Relaxed structures from a DFT study of Ta at the coincidence interface of Rh(111) with Ti-terminated TiN(111)

They can include metastable forms and reference structures, such as a clean host or a free molecule. Learned potentials proposed many of the starting structures, and made any amorphous part.

A slab (N39Rh96TaTi52, net moment 10.3 μB), relaxed in r2SCAN with the first 42 atoms held:
188
Lattice="10.7495 0 0 -5.3747 9.3093 0 0 0 33.36" pbc="T T F"
N -0.822 3.368 12.535
N 2.042 4.051 12.544
N -2.903 5.515 12.544
N -0.008 6.21 12.513
N 2.861 6.926 12.535
N -2.062 8.337 12.535
N 0.837 9.066 12.544
N 9.095 0.505 12.559
N 1.25 1.18 12.559
N 4.157 1.887 12.59
N 7.029 2.67 12.59
N 4.915 4.766 12.59
N 5.756 7.637 12.559
Ti 10.742 0.004 13.714
Ti 2.906 0.68 13.732
Ti 5.868 1.401 13.734
Ti 8.7 2.19 13.732
Ti 0.792 2.842 13.739
Ti 3.639 3.526 13.734
Ti 6.594 4.394 13.734
Ti -1.244 5.057 13.727
Ti 1.609 5.716 13.727
Ti 4.495 6.453 13.732
Ti -3.324 7.202 13.739
Ti -0.388 7.858 13.727
Ti 2.509 8.586 13.739
Rh -0.04 1.537 15.825
Rh -0.008 6.21 15.833
Rh 4.056 8.519 15.825
Rh -4.039 8.576 15.825
Rh 8.003 1.464 15.874
Rh 2.625 1.646 15.874
Rh -1.332 3.81 15.857
Rh 1.386 3.95 15.861
Rh -2.662 6.133 15.861
Rh 5.472 6.212 15.874
Rh 2.733 6.264 15.857
Rh 1.253 8.548 15.861
Rh -1.425 8.557 15.857
Rh 5.28 1.582 15.988
Rh 6.731 3.795 15.988
Rh 4.089 3.945 15.988
Ta 4.128 1.918 4.511
Ti 0.01 0.011 6.49
Ti 2.927 0.762 6.516
Ti 5.724 1.453 6.52
Ti 8.67 2.152 6.497
Ti 0.861 2.858 6.481
Ti 3.728 3.528 6.521
Ti 6.577 4.27 6.484
Ti -1.25 5.016 6.489
Ti 1.65 5.731 6.497
Ti 4.537 6.431 6.495
Ti -3.316 7.168 6.496
Ti -0.436 7.923 6.481
Ti 2.46 8.611 6.494
N 7.452 0.962 7.63
N -0.415 1.683 7.61
N 8.258 3.825 7.616
N 0.406 4.536 7.611
N 3.292 5.271 7.63
N 6.195 5.963 7.614
N -1.661 6.689 7.612
N 1.225 7.407 7.61
N 4.126 8.121 7.607
N -3.738 8.819 7.626
N 4.54 0.245 7.682
N 2.477 2.39 7.682
N 5.367 3.106 7.685
Ti 9.103 0.483 8.833
Ti 1.226 1.187 8.842
Ti -0.833 3.346 8.828
Ti 2.054 4.074 8.842
Ti -2.908 5.495 8.828
Ti -0.008 6.214 8.824
Ti 2.881 6.937 8.835
Ti 5.77 7.631 8.833
Ti -2.084 8.349 8.843
Ti 0.836 9.074 8.843
Ti 4.13 1.913 8.919
Ti 7.035 2.629 8.851
Ti 4.948 4.788 8.852
N 10.741 0 10.094
N 2.884 0.71 10.108
N 5.791 1.439 10.116
N 8.684 2.158 10.094
N 0.825 2.867 10.089
N 3.713 3.589 10.116
N 6.603 4.301 10.102
N -1.249 5.017 10.08
N 1.643 5.739 10.085
N 4.53 6.451 10.097
N -3.325 7.156 10.089
N -0.422 7.882 10.085
N 2.477 8.606 10.092
Ti -0.413 1.683 11.342
Ti 0.411 4.539 11.349
Ti -1.664 6.679 11.349
Ti 4.118 8.126 11.339
Ti -3.728 8.828 11.338
Ti 4.551 0.234 11.364
Ti 7.444 0.97 11.354
Ti 2.474 2.377 11.364
Ti 5.37 3.109 11.391
Ti 8.261 3.838 11.358
Ti 3.29 5.247 11.355
Ti 6.18 5.977 11.358
Ti 1.228 7.408 11.351
Rh 1.329 0.796 18.114
Rh 6.672 0.759 18.148
Rh 9.39 0.765 18.114
Rh 0.009 3.123 18.119
Rh 2.682 3.154 18.148
Rh -1.328 5.419 18.137
Rh 6.751 5.411 18.149
Rh 1.34 5.462 18.137
Rh -2.689 7.741 18.119
Rh -0.032 7.752 18.137
Rh 2.66 7.769 18.119
Rh 5.386 7.763 18.114
Rh 3.984 0.775 18.155
Rh 5.369 3.108 18.191
Rh 8.081 3.075 18.154
Rh 4.04 5.474 18.155
Rh 2.666 0 20.32
Rh 5.35 0.003 20.332
Rh 8.053 0.007 20.318
Rh 10.743 0.005 20.309
Rh -1.338 2.321 20.32
Rh 1.341 2.333 20.318
Rh 4.016 2.336 20.34
Rh 6.713 2.323 20.34
Rh 8.067 4.644 20.332
Rh 0.005 4.656 20.323
Rh 2.689 4.676 20.331
Rh 5.376 4.665 20.34
Rh -1.357 6.979 20.323
Rh 1.335 6.997 20.323
Rh 4.029 7.003 20.32
Rh 6.712 6.983 20.319
Rh -0.002 1.554 22.526
Rh 2.679 1.553 22.529
Rh 5.369 1.554 22.532
Rh 8.063 1.553 22.529
Rh -1.343 3.881 22.524
Rh 1.34 3.884 22.523
Rh 4.026 3.886 22.532
Rh 6.718 3.883 22.532
Rh -2.691 6.21 22.524
Rh -0.004 6.211 22.52
Rh 2.683 6.216 22.524
Rh 5.371 6.216 22.529
Rh -4.038 8.537 22.526
Rh -1.352 8.536 22.524
Rh 1.339 8.538 22.523
Rh 4.028 8.541 22.526
Rh 1.337 0.779 24.71
Rh 4.023 0.78 24.706
Rh 6.712 0.78 24.705
Rh 9.401 0.78 24.709
Rh -0.004 3.107 24.706
Rh 2.681 3.108 24.705
Rh 5.369 3.108 24.707
Rh 8.058 3.107 24.706
Rh -1.349 5.434 24.703
Rh 1.338 5.437 24.703
Rh 4.025 5.437 24.706
Rh 6.713 5.436 24.705
Rh -2.695 7.761 24.706
Rh -0.008 7.762 24.703
Rh 2.681 7.765 24.705
Rh 5.368 7.764 24.71
Rh -0.002 0.005 26.864
Rh 2.686 0.003 26.862
Rh 5.372 0.004 26.859
Rh 8.059 0.006 26.862
Rh -1.344 2.333 26.862
Rh 1.344 2.332 26.862
Rh 4.03 2.331 26.861
Rh 6.717 2.333 26.861
Rh -2.689 4.659 26.859
Rh 0 4.66 26.858
Rh 2.686 4.66 26.859
Rh 5.372 4.659 26.861
Rh -4.034 6.985 26.862
Rh -1.346 6.985 26.858
Rh 1.341 6.987 26.858
Rh 4.028 6.987 26.862

A slab (N39Rh96TaTi52, net moment 6 μB), relaxed in r2SCAN with the first 42 atoms held:
188
Lattice="10.7495 0 0 -5.3747 9.3093 0 0 0 33.36" pbc="T T F"
N -0.822 3.368 12.535
N 2.042 4.051 12.544
N -2.903 5.515 12.544
N -0.008 6.21 12.513
N 2.861 6.926 12.535
N -2.062 8.337 12.535
N 0.837 9.066 12.544
N 9.095 0.505 12.559
N 1.25 1.18 12.559
N 4.157 1.887 12.59
N 7.029 2.67 12.59
N 4.915 4.766 12.59
N 5.756 7.637 12.559
Ti 10.742 0.004 13.714
Ti 2.906 0.68 13.732
Ti 5.868 1.401 13.734
Ti 8.7 2.19 13.732
Ti 0.792 2.842 13.739
Ti 3.639 3.526 13.734
Ti 6.594 4.394 13.734
Ti -1.244 5.057 13.727
Ti 1.609 5.716 13.727
Ti 4.495 6.453 13.732
Ti -3.324 7.202 13.739
Ti -0.388 7.858 13.727
Ti 2.509 8.586 13.739
Rh -0.04 1.537 15.825
Rh -0.008 6.21 15.833
Rh 4.056 8.519 15.825
Rh -4.039 8.576 15.825
Rh 8.003 1.464 15.874
Rh 2.625 1.646 15.874
Rh -1.332 3.81 15.857
Rh 1.386 3.95 15.861
Rh -2.662 6.133 15.861
Rh 5.472 6.212 15.874
Rh 2.733 6.264 15.857
Rh 1.253 8.548 15.861
Rh -1.425 8.557 15.857
Rh 5.28 1.582 15.988
Rh 6.731 3.795 15.988
Rh 4.089 3.945 15.988
Ta 4.128 1.919 4.515
Ti 0.013 0.011 6.491
Ti 2.926 0.761 6.524
Ti 5.726 1.452 6.527
Ti 8.669 2.154 6.496
Ti 0.864 2.858 6.473
Ti 3.728 3.531 6.528
Ti 6.576 4.267 6.478
Ti -1.249 5.016 6.487
Ti 1.648 5.729 6.496
Ti 4.536 6.428 6.495
Ti -3.313 7.169 6.495
Ti -0.436 7.925 6.474
Ti 2.457 8.614 6.494
N 7.453 0.962 7.629
N -0.415 1.682 7.608
N 8.259 3.826 7.614
N 0.406 4.537 7.609
N 3.291 5.271 7.63
N 6.194 5.964 7.612
N -1.661 6.688 7.61
N 1.226 7.407 7.608
N 4.126 8.121 7.604
N -3.738 8.819 7.627
N 4.54 0.245 7.683
N 2.476 2.39 7.683
N 5.367 3.107 7.687
Ti 9.101 0.482 8.832
Ti 1.226 1.188 8.844
Ti -0.831 3.346 8.826
Ti 2.054 4.073 8.844
Ti -2.909 5.494 8.827
Ti -0.009 6.216 8.822
Ti 2.882 6.937 8.834
Ti 5.77 7.633 8.833
Ti -2.083 8.348 8.844
Ti 0.835 9.074 8.844
Ti 4.131 1.914 8.921
Ti 7.035 2.63 8.852
Ti 4.948 4.788 8.853
N 10.741 0 10.094
N 2.884 0.71 10.108
N 5.791 1.439 10.116
N 8.684 2.158 10.094
N 0.825 2.867 10.089
N 3.713 3.589 10.116
N 6.604 4.301 10.102
N -1.249 5.017 10.079
N 1.643 5.739 10.085
N 4.531 6.452 10.096
N -3.325 7.155 10.089
N -0.422 7.882 10.085
N 2.477 8.606 10.091
Ti -0.414 1.683 11.341
Ti 0.411 4.539 11.349
Ti -1.664 6.679 11.348
Ti 1.228 7.408 11.35
Ti 4.118 8.126 11.339
Ti -3.728 8.827 11.338
Ti 4.551 0.233 11.365
Ti 7.445 0.97 11.355
Ti 2.473 2.377 11.364
Ti 5.37 3.11 11.391
Ti 8.261 3.838 11.357
Ti 3.29 5.248 11.356
Ti 6.18 5.977 11.357
Rh 1.329 0.796 18.114
Rh 6.672 0.759 18.148
Rh 9.39 0.765 18.114
Rh 0.01 3.123 18.119
Rh 2.682 3.154 18.148
Rh -1.328 5.419 18.137
Rh 6.751 5.411 18.149
Rh 1.34 5.463 18.137
Rh -2.689 7.741 18.119
Rh -0.032 7.752 18.137
Rh 2.66 7.769 18.119
Rh 5.386 7.763 18.114
Rh 3.984 0.775 18.155
Rh 5.369 3.108 18.191
Rh 8.081 3.075 18.154
Rh 4.04 5.474 18.155
Rh 2.666 0 20.32
Rh 5.35 0.003 20.332
Rh 8.053 0.007 20.318
Rh 10.744 0.005 20.309
Rh -1.338 2.321 20.32
Rh 1.341 2.333 20.318
Rh 4.017 2.336 20.34
Rh 6.713 2.323 20.34
Rh 8.067 4.644 20.332
Rh 0.005 4.656 20.323
Rh 2.689 4.676 20.331
Rh 5.376 4.665 20.34
Rh -1.357 6.979 20.323
Rh 1.335 6.997 20.323
Rh 4.029 7.003 20.32
Rh 6.712 6.983 20.318
Rh -0.002 1.554 22.526
Rh 2.679 1.553 22.529
Rh 5.369 1.554 22.532
Rh 8.063 1.554 22.529
Rh -1.343 3.881 22.524
Rh 1.341 3.884 22.523
Rh 4.026 3.886 22.532
Rh 6.718 3.883 22.532
Rh -2.691 6.21 22.523
Rh -0.004 6.211 22.52
Rh 2.684 6.216 22.524
Rh 5.371 6.216 22.529
Rh -4.038 8.537 22.526
Rh -1.352 8.536 22.524
Rh 1.339 8.539 22.523
Rh 4.028 8.541 22.526
Rh 1.337 0.779 24.71
Rh 4.023 0.78 24.706
Rh 6.713 0.78 24.705
Rh 9.401 0.78 24.709
Rh -0.004 3.107 24.705
Rh 2.681 3.108 24.705
Rh 5.369 3.108 24.707
Rh 8.058 3.107 24.706
Rh -1.349 5.434 24.703
Rh 1.338 5.437 24.703
Rh 4.025 5.437 24.706
Rh 6.713 5.436 24.705
Rh -2.695 7.761 24.706
Rh -0.008 7.762 24.703
Rh 2.681 7.765 24.705
Rh 5.368 7.764 24.71
Rh -0.002 0.005 26.864
Rh 2.686 0.003 26.862
Rh 5.372 0.004 26.859
Rh 8.06 0.006 26.862
Rh -1.344 2.333 26.861
Rh 1.344 2.332 26.862
Rh 4.03 2.331 26.861
Rh 6.717 2.333 26.861
Rh -2.689 4.659 26.859
Rh 0 4.66 26.858
Rh 2.686 4.66 26.859
Rh 5.372 4.659 26.861
Rh -4.034 6.985 26.862
Rh -1.346 6.985 26.858
Rh 1.341 6.987 26.858
Rh 4.028 6.987 26.862
